PBE run on trigonal GeSi3C3Sn (space group P3m1) finished: density of states within about 0.2 eV of the Fermi level = 0.131 states/eV per atom
PBEsol run on tetragonal WGe2 (space group I4/mmm), uniaxial strain ε = -0.75% along [001] finished: density of states within about 0.2 eV of the Fermi level = 0.268 states/eV per atom, mean Fermi velocity = 4.562 10⁵ m/s, energy relative to the unstrained cell = 0.895 meV/atom, uniaxial stress, positive in tension = -2.671 GPa
PBEsol run on monoclinic Ta5NbC3 (space group Cm), -3% equibiaxial strain in (100) finished: density of states within about 0.2 eV of the Fermi level = 0.276 states/eV per atom, energy relative to the unstrained cell = 42.29 meV/atom, mean in-plane stress, positive in tension = -17.01 GPa
optB88-vdW run on hexagonal LaPt5 (space group P6/mmm) (remark: doubtful) finished: density of states within about 0.2 eV of the Fermi level = 0.756 states/eV per atom
PBE run on cubic AuAl3 (space group Fm-3m) (remark: doubtful) finished: density of states within about 0.2 eV of the Fermi level = 0.332 states/eV per atom
PBE run on tetragonal Cr2HfCN2 (space group I4/mmm), shear strain of +6.75% between the [110] and [001] directions (remark: not the ground state) finished: density of states within about 0.2 eV of the Fermi level = 0.539 states/eV per atom, spin polarisation near the Fermi level = 50.60 %, largest spin moment on one atom = 2.433 μB, energy relative to the unstrained cell = 17.81 meV/atom, shear stress = 8.104 GPa
r²SCAN run on tetragonal MgZr2N3Br (space group P4/mmm) finished: density of states within about 0.2 eV of the Fermi level = 0.160 states/eV per atom, shear modulus (Hill average) = 70.56 GPa, Young's modulus (Hill average) = 182.6 GPa, elastic constant C11 = 353.4 GPa, elastic constant C12 = 85.73 GPa, elastic constant C13 = 50.57 GPa
LAK run on trigonal VZrS2Se2 (space group P-3m1), +3% equibiaxial strain in (0001) finished: density of states within about 0.2 eV of the Fermi level = 0.510 states/eV per atom, spin polarisation near the Fermi level = 80.06 %, largest spin moment on one atom = 1.439 μB
PBE run on monoclinic NbCrP8 (space group C2) finished: density of states within about 0.2 eV of the Fermi level = 0.276 states/eV per atom
revPBE run on trigonal MnRuCo2Pb2 (space group P-3m1), uniaxial strain ε = -0.75% along [1-100] finished: density of states within about 0.2 eV of the Fermi level = 0.548 states/eV per atom, spin polarisation near the Fermi level = 18.12 %, largest spin moment on one atom = 3.368 μB
PBEsol run on orthorhombic MgCuO2 (space group Pmn2_1) finished: density of states within about 0.2 eV of the Fermi level = 0.666 states/eV per atom, spin polarisation near the Fermi level = -50.08 %, largest spin moment on one atom = 0.473 μB
r²SCAN run on ZnBi2TiO6 (space group P4/mmm) finished: density of states within about 0.2 eV of the Fermi level = 0.053 states/eV per atom
PBEsol run on orthorhombic CdSnSSe (space group Amm2), at 6 GPa finished: density of states within about 0.2 eV of the Fermi level = 0.204 states/eV per atom, mean Fermi velocity = 5.892 10⁵ m/s
PBEsol run on tetragonal CoRhAl2 (space group P4/mmm), lattice parameters set to RuRhAl2 values finished: density of states within about 0.2 eV of the Fermi level = 0.406 states/eV per atom, mean Fermi velocity = 3.486 10⁵ m/s, largest spin moment on one atom = 0.000 μB, Drude plasma energy (mean over directions) = 4.102 eV, Drude plasma energy (in the basal plane) = 4.093 eV, Drude plasma energy (along c) = 4.118 eV
PW91 run on rhombohedral InBP2 (space group R3m) (remark: doubtful) finished: density of states within about 0.2 eV of the Fermi level = 0.061 states/eV per atom
r²SCAN run on orthorhombic NbMoB4 (space group Pmmm) finished: density of states within about 0.2 eV of the Fermi level = 0.385 states/eV per atom
PBE run on hexagonal WSi2 (space group P6/mmm) finished: density of states within about 0.2 eV of the Fermi level = 0.413 states/eV per atom, mean Fermi velocity = 8.275 10⁵ m/s
optB86b-vdW run on rock-salt TiN (space group Fm-3m), +3% biaxial strain in the (001) plane, other dimensions held finished: density of states within about 0.2 eV of the Fermi level = 0.460 states/eV per atom, mean Fermi velocity = 6.564 10⁵ m/s, energy relative to the unstrained cell = 34.60 meV/atom, mean in-plane stress, positive in tension = 18.45 GPa
PBE+D3(BJ) run on hexagonal MoTaS2Se2 (space group P-6m2), shear strain of +3% between the [11-20] and [1-100] directions finished: density of states within about 0.2 eV of the Fermi level = 0.450 states/eV per atom, energy relative to the unstrained cell = 3.886 meV/atom, shear stress = 2.128 GPa
r²SCAN run on tetragonal Nb3Ga2 (space group P4/mbm), lattice parameters set to Zr3Ga2 values finished: density of states within about 0.2 eV of the Fermi level = 0.440 states/eV per atom
LDA run on trigonal InBNAs (space group P3m1) finished: density of states within about 0.2 eV of the Fermi level = 0.273 states/eV per atom
PBE run on CaHfAg2Sn4 (space group P4/mmm), -0.5% uniaxial strain along [110] finished: density of states within about 0.2 eV of the Fermi level = 0.415 states/eV per atom, energy relative to the unstrained cell = 0.158 meV/atom, uniaxial stress, positive in tension = -0.423 GPa
LDA run on trigonal Co2Ni (space group P-3m1) finished: density of states within about 0.2 eV of the Fermi level = 0.977 states/eV per atom, mean Fermi velocity = 3.216 10⁵ m/s, spin polarisation near the Fermi level = -59.14 %, largest spin moment on one atom = 1.535 μB
r²SCAN run on orthorhombic TaMo3 (space group Cmmm) finished: density of states within about 0.2 eV of the Fermi level = 0.441 states/eV per atom, mean Fermi velocity = 7.295 10⁵ m/s